When KRbCd2Ir2Cl12 (space group C2) (+1% uniaxial strain along [100]) is calculated with r²SCAN, the longest distance from Rb to its first shell of neighbours is 3.259 Å.
When MgZrTe2 (space group P63/mmc, No. 194) is calculated with r²SCAN, the theoretical smallest direct gap is 0.594 eV.
When NaCu2VTe4 (space group P-42m) is calculated with MACE-MPA-0 (machine-learned potential), the energy of formation is -0.38 eV/atom.
When sodium bismuth titanate (NaBiTi2O6) (space group P4mm, No. 99) is calculated with PBEsol, the density is 5.750 g/cm³, the mean distance to the nearest neighbour is 1.958 Å, the lattice constant a is 5.407 Å, the lattice constant c is 4.185 Å and the mean distance from the Ti site to its 6 nearest neighbours is 2.001 Å. When Na0.5Bi0.5TiO3 (alloy, rhombohedral perovskite, R3c) is measured, the density is 6.01 g/cm³ (ceramic, X-ray density, powder XRD Rietveld).
We ran HSE06 on Sc4AuCu2Ga (space group R-3m) (remark: without LO-TO splitting) and found that its top optical phonon is 232 cm-1.
When Al5N2P2As (space group I-4m2, No. 119) is calculated with HSE06 (remark: doubtful), the theoretical band gap is 0.35 eV.
We ran r²SCAN on Ruddlesden–Popper bilayer strontium ruthenate (space group I4/mmm, No. 139) ((110) biaxial strain, ε = +2%) and found that its density of states within about 0.4 eV of the Fermi level is 0.267 states/eV per atom, its spin polarisation near the Fermi level is -82.34 %, its largest spin moment on one atom is 1.256 μB, its energy relative to the unstrained cell is 8.522 meV/atom and its mean in-plane stress, positive in tension is 4.894 GPa.
We ran PBEsol on MoMnIr2 (space group P4/mmm) and found that its net moment is 0.27 μB/atom.
When GeSb4S7 (space group P-3m1, No. 164) is calculated with LDA, the energy of formation is -0.35 eV/atom.
When HfMnCoRh (space group F-43m, No. 216) is calculated with PBEsol, the net moment is 1.21 μB/atom.
We ran GAM on PbPr2Sc2O7 (space group I4/mmm, No. 139) and found that its net moment is 0.33 μB/atom.
When Ni2Se3 (space group R-3, No. 148) is calculated with PBEsol, the volume is 16.6 Å³/atom.
We ran HISS on Ti4Ru2NiAl9 (space group P4mm, No. 99) and found that its volume is 14.6 Å³/atom.
When MnIn2AlO6 (space group R3) is calculated with LDA, the net moment is 0.40 μB/atom.
We ran HISS on Ta2VO6 (space group P42/mnm, No. 136) (remark: not the ground state) and found that its net moment is 0.33 μB/atom.
We ran evGW0@r2SCAN on Pb2YSbO6 (space group Fm-3m, No. 225) and found that its onset of strong absorption (10 per μm) is 3.766 eV, its reflectance at 589 nm is 18.41 %, its refractive index at 589 nm is 2.503, its extinction coefficient at 589 nm is 0.000, its refractive index at 193 nm is 2.001 and its extinction coefficient at 193 nm is 1.739.
When strontium trisulfide (SrS3) (space group Aea2, No. 41) is calculated with r²SCAN (remark: doubtful: two programs disagree under PBEsol), the mean electron mass is 0.80 m_e.
We ran HSE06 on La2Co2SiGeP2 (space group P21/m) (spins ferromagnetic) and found that its net moment is 0.39 μB/atom.
When Ti2V4Pd3 (space group Fmm2) is calculated with HSE06, the theoretical band gap is 0.00 eV.
When Ag2CdSnSe2Te2 (space group C2, No. 5) is calculated with r²SCAN, the volume is 30.8 Å³/atom.
We ran HSE06 on Cd2SnS2Te (space group I4/mmm, No. 139) (at the lattice parameters of Pb2SnS2Te) and found that its density of states within about 0.2 eV of the Fermi level is 0.079 states/eV per atom.
When BiTlF6 (space group R-3, No. 148) is calculated with r²SCAN, the elastic constant C13 is 19.69 GPa, the elastic constant C33 is 52.18 GPa, the elastic constant C44 is 23.35 GPa, the longitudinal speed of sound in a polycrystal is 2.180 km/s, the transverse speed of sound in a polycrystal is 1.277 km/s and the elastic Debye temperature is 163.8 K.
When scandium niobate (ScNbO4) (space group Cmmm, No. 65) is calculated with SevenNet-l3i5 (machine-learned potential), the volume is 12.3 Å³/atom.
We ran PBEsol on Al3GaP4S12Se4 (space group P1, No. 1) ((001) biaxial strain, ε = +0.5%) and found that its hole mass (harmonic mean over directions) is 0.789 m_e, its energy relative to the unstrained cell is 0.135 meV/atom and its mean in-plane stress, positive in tension is 0.244 GPa.
When GeSi4C2 (space group R3m, No. 160) is calculated with PET-OMAD-S (machine-learned potential), the volume is 14.3 Å³/atom.
When NdAuAl (space group P-62m, No. 189) is calculated with r²SCAN, the spin polarisation near the Fermi level is 60.69 % and the largest spin moment on one atom is 2.912 μB.
We ran HSE06+BSE on C14H12N2O4 (space group P-1, No. 2) ((001) biaxial strain, ε = +1.6%) and found that its binding energy of the lowest direct exciton is 2.713 eV.
We ran MS1 on Cd2Hg5S7 (space group R3m) (remark: doubtful: the gap is so narrow that the bands may be crossed or inverted) and found that its theoretical smallest direct gap is 0.073 eV.
We ran rSCAN on Ca3SeTe2 (space group P-3m1, No. 164) and found that its mean electron mass is 0.38 m_e.
We ran HISS on C4H6N4O3Se2 (space group P-1, No. 2) and found that its theoretical smallest direct gap is 4.625 eV.
When CdHgZn2Te4 (space group Pm, No. 6) ((001)-plane biaxial strain: +2.4%, cell clamped out of plane) is calculated with r²SCAN, the theoretical smallest direct gap is 0.574 eV.
We ran TPSS on Mo2CrNiN (space group P4/mmm, No. 123) (at the lattice parameters of Mo2CrPtN) and found that its net moment is 0.25 μB/atom.